When C28H14I2N4S12 (P-1) is calculated with r²SCAN+rVV10, the formation enthalpy is 0.2 eV per atom.
When CaPt3Ga2 (P6/mmm) is calculated with DFT-r2SCAN, the atomic volume is 18 Å³/atom.
When RaYAgS3 (C2/m) is calculated with r²SCAN+rVV10, the electron effective mass along the b axis is 0.34 m0, the effective electron mass at 2° to the c direction is 0.41 m0 and the electron effective mass at 2° from the normal to the bc plane is 1.1 m0.
We ran r²SCAN+U+rVV10 on Fr2KMoCl6 (Fm-3m) and found that its electron effective mass is 1.40 m0.